First-principles data

| compound | space group | case | functional | average in-plane stress (σ_xx + σ_yy)/2 (tensile > 0) [GPa] |
|---|---|---|---|---|
| Ti2CaBaO6 | I-42m, No. 121 | (100) in-plane biaxial strain of +3.6% | PBEsol | 11.63 |
| GeSi5N8 | I-4, No. 82 | (110) in-plane biaxial strain of -2% | r2SCAN | -12.21 |
| orthorhombic MgGeN2 | Pna2_1, No. 33 | +1.5% biaxial strain parallel to (001), zero out-of-plane strain | PBEsol | 5.471 |
| MoW2Ta2N5 | P3m1, No. 156 | (0001) in-plane biaxial strain of +2.4% | PBEsol | 15.67 |
| GaInAs2 | Cm, No. 8 | -3% biaxial strain parallel to (001), zero out-of-plane strain | PBEsol | -5.002 |
| Ge3Si3N8 | Pm | +3% biaxial strain in the (100) plane, other dimensions held | PBE | 12.82 |
| Si3Ge5 | Pm | +2% biaxial strain in the (010) plane | PBEsol | 3.277 |
| In3GaO6 | R32 | +2.25% biaxial strain in the (10-10) plane, other dimensions held | PBEsol | 7.763 |
| WMo3Te8 | Pmm2 | +2% biaxial strain in the (010) plane, other dimensions held | rVV10 | 2.670 |
| InScN2 | R-3m, No. 166 | (0001) in-plane biaxial strain of -2.4% | PBEsol | -11.59 |
| Ge2SbGaTe5 | P3m1, No. 156 | (0001) in-plane biaxial strain of -1.5% | rev-vdW-DF2 | -1.086 |
| cinnabar-phase CdTe | - | +1.5% biaxial strain parallel to (0001), zero out-of-plane strain | PBE | 1.064 |
| GeSi2N4 | Imma, No. 74 | (001) in-plane biaxial strain of -2.4% | PBE | -13.54 |
| In2NAs | Pmn2_1, No. 31 | (001) in-plane biaxial strain of +3.6% | PBE | 4.316 |
| Mo2W2S3Te5 | Pm, No. 6 | -3.6% biaxial strain parallel to (001), zero out-of-plane strain | rev-vdW-DF2 | -8.474 |
| CdSb | Pbca, No. 61 | (010) in-plane biaxial strain of -3% | r2SCAN+rVV10 | -2.493 |